Calculated properties

1. RbBi3O4Br2 (space group Amm2): DFT-r2SCAN electron effective mass along [100] 0.36 m_e, electron effective mass along the b axis 0.37 m_e, electron effective mass along c 47 m_e
2. Na6ZnBr8 (space group Fm-3m): r²SCAN + SOC spin-orbit-induced spin splitting in the valence band 0.00 meV, valence-band spin-splitting strength α_v 0.00 eV Å, spin splitting of the conduction band 0.00 meV, conduction-band spin-splitting constant α 0.00 eV Å
3. Sc2InPuO8 (space group Cmmm, orthorhombic): DFT-r2SCAN net magnetization 0.00 μB per atom
4. NaAuThTe3 (space group Cmcm, orthorhombic): r²SCAN+rVV10 nearest-neighbour bond length d(Au–Te) 2.76 Å, nearest-neighbour bond length d(Th–Te) 3.14 Å, nearest-neighbour bond length d(Na–Te) 3.30 Å
5. Ba10N5AtBr4 (space group R-3m): r²SCAN+rVV10 nearest-neighbour bond length d(Ba–N) 2.79 Å, nearest-neighbour bond length d(Ba–Br) 3.43 Å, nearest-neighbour bond length d(Ba–At) 3.69 Å
6. RbMg2Cd2Sb3 (space group P-4m2, tetragonal): r²SCAN+rVV10 nearest-neighbour bond length d(Cd–Sb) 2.84 Å, nearest-neighbour bond length d(Mg–Sb) 2.84 Å, nearest-neighbour bond length d(Rb–Sb) 3.94 Å
7. ZrFeCoGe2 (space group I-4m2, tetragonal): DFT-r2SCAN ρλ along the worst axis 22.5 ×10⁻¹⁶ Ω m²
8. KCrHfS4 (space group P2/m, monoclinic): r²SCAN shifted to the HSE06 gap long-wavelength index of refraction 2.44, high-frequency dielectric constant 5.97, index of refraction n for 589 nm light 2.74, optical anisotropy Δn in the long-wavelength limit 0.357, double refraction for 589 nm light 0.630, direct absorption onset at α = 1 μm⁻¹ 2.39 eV
9. HfCuZnSn (space group Pmmm, orthorhombic): DFT-r2SCAN interband contribution to ε_2 at 0.5 eV 18, interband contribution to ε_2 at 0.75 eV 19, interband contribution to ε_2 at 1 eV 20, interband contribution to ε_2 at 1.25 eV 20, interband contribution to ε_2 at 1.5 eV 18, interband contribution to ε_2 at 2 eV 19
10. C18H14BrNO2S (space group P-1, triclinic): r²SCAN+rVV10 nearest-neighbour bond length d(C–H) 1.08 Å, nearest-neighbour bond length d(C–O) 1.21 Å, nearest-neighbour bond length d(C–N) 1.33 Å, d_NN(C–C) 1.39 Å, nearest-neighbour bond length d(N–S) 1.64 Å, nearest-neighbour bond length d(C–Br) 1.90 Å
11. NbVO4 (space group P21/c, monoclinic): r²SCAN+U average Bader volume per Nb atom 9.1 Å³, average Bader volume per V atom 7.9 Å³, average Bader volume per O atom 12.2 Å³
12. Mg2InSbN4 (space group Pmn21): DFT-r2SCAN G 64.5 GPa, elastic modulus (E) 166 GPa, ν 0.29, D_calc 5.09 g/cm^3, hydrostatic bulk modulus 131 GPa, universal elastic anisotropy index 0.06
13. Ni2IrPd (space group Pmmm): DFT-r2SCAN Ni spin moment magnitude (with SOC) 0.68 μ_B
14. Na3Ca3IO8 (space group R-3m, rhombohedral): r²SCAN shifted to the HSE06 gap computed offset of the absorption onset above the band gap 0.17 eV, direct absorption onset at α = 10 μm⁻¹ 5.93 eV, direct optical absorption coefficient α at λ = 589 nm 0.00 per μm, ideal solar cell efficiency for a 0.5 μm thick absorber with direct absorption only 7.4 %
15. Sc3Rh4Ga2 (space group P-3m1, trigonal): DFT-r2SCAN ρλ along the worst axis 29.0 ×10⁻¹⁶ Ω m²
16. CaLaFe2O6 (space group P21/m, monoclinic): r²SCAN+U degree of spin polarization of the current 100 %
17. double perovskite cesium sodium scandium chloride: r²SCAN+rVV10 computed E_g 4.40 eV
18. C10H12N4O2SZn (space group P-1, triclinic): DFT-HSE06 computed lowest direct bandgap 2.93 eV, computed energy gap including spin-orbit interaction 2.88 eV
19. LaRhZn11 (space group C2/m): DFT-r2SCAN zinc 3d occupation number per atom 10, occupied Zn 3d band centre relative to E_F -7.60 eV
20. La23Mg4Rh7 (space group P63mc, hexagonal): DFT-r2SCAN ⟨q_Bader⟩(La) 0.71 e, ⟨q_Bader⟩(Mg) -0.66 e, ⟨q_Bader⟩(Rh) -1.95 e
21. CaPd2Sb2 (space group P4/nmm, tetragonal): DFT-HSE06 computed energy gap including spin-orbit interaction 0.00 eV
22. BiTiNbO6 (space group P-31c, trigonal): DFT-r2SCAN enthalpy of formation -2.62 eV per atom
23. ScTiFe2 (space group P4/mmm): DFT-r2SCAN average Bader volume per Sc atom 11.5 Å³, average Bader volume per Ti atom 10.7 Å³, average Bader volume per Fe atom 19.7 Å³
24. Ni3Pa(BO3)4 (space group C2, monoclinic): r²SCAN+U μ_0M 0.29 T, spin polarization at the Fermi level 100 %
25. C12H12CuN2O7S (space group P-1, triclinic): r²SCAN+rVV10 average electron effective mass 49.00 m_e
26. La6Pt13Al4 (space group Im-3m): DFT-r2SCAN magnitude of C_Q(Al) 14.9 MHz, frequency of the uppermost Al NQR line 4.46 MHz
27. CaHfTiIr2 (space group I-4m2, tetragonal): DFT-r2SCAN d_NN(Ir–Ir) 2.59 Å, nearest-neighbour bond length d(Hf–Ir) 2.61 Å, nearest-neighbour bond length d(Ti–Ir) 2.61 Å, nearest-neighbour bond length d(Ca–Ir) 3.33 Å
28. TlSeO4 (space group R32, rhombohedral): r²SCAN shifted to the HSE06 gap long-wavelength index of refraction 1.88, high-frequency dielectric constant 3.55, index of refraction n for 589 nm light 1.93, optical anisotropy Δn in the long-wavelength limit 0.043, double refraction for 589 nm light 0.051, constringence 24
29. ScPt9Ga2 (space group P4/mmm, tetragonal): DFT-r2SCAN PDOS(E_F) of scandium 3d orbitals per eV per atom of Sc 0.13, PDOS(E_F) of platinum 5d orbitals per eV per atom of Pt 0.77, PDOS(E_F) of gallium 4s orbitals per eV per atom of Ga 0.028, PDOS(E_F) of gallium 4p orbitals per eV per atom of Ga 0.067
30. Tl2Se2O5 (space group P1): DFT-r2SCAN thallium 6s occupation number per atom 1.9, Tl 6s-band center vs. VBM (occupied states) -2.67 eV, thallium 6p occupation number per atom 0.6, Tl 6p-band center vs. VBM (occupied states) -2.56 eV, selenium 4p occupation number per atom 2.2, Se 4p-band center vs. VBM (occupied states) -4.80 eV
31. Ni3RhGe4 (space group Pm, monoclinic): DFT-r2SCAN ρλ along the worst axis 34.2 ×10⁻¹⁶ Ω m²
32. Ca2AgBiSe4 (space group P2/m, monoclinic): r²SCAN+rVV10 nearest-neighbour bond length d(Bi–Se) 2.92 Å, nearest-neighbour bond length d(Ag–Se) 2.93 Å, nearest-neighbour bond length d(Ca–Se) 2.93 Å